At the PBEsol level, K₂PdBrCl₃ [Amm2] shows a static k value of 5.4. According to vdW-DF-cx, Nb₂WV₃C₃ [R3] has an alloy formation enthalpy from the P3m1 parent compounds NbVC and WVC of -11.20 meV atom⁻¹. According to HSE03, neutral Bi_{Sb} (site 1 of 3) in a sheet of BiSb₃Se₆ (20-atom cell) has a calculated widest DOS gap near the Fermi level E_F of 0.974 eV and a calculated electronic gap between occupied and empty levels of 0.974 eV. At the PET-OMat-S (machine-learned potential) level, HfV₃O₈ [Pmmm] shows an average volume per atom of 11.0 Å³/atom.